1. the aqueous oxidation of the Ge-Ge bond of Ge(GeH3)3-GeH3 (a cluster model of germanium) by H2O2 with HF, 3 further explicit waters, etchant at 1 mol/L, its parts already together, one-step oxidation: ωB97M-V/SMD//B3LYP-D4 (remark: this method missed its lab check; probably too high, as this functional overestimates saddles with a long O-O bond) electronic energy of the transition state relative to the separated reactants (2 Ge-O bonds form, Ge-Ge breaks, O-O breaks and H transfer) 116.4 kJ/mol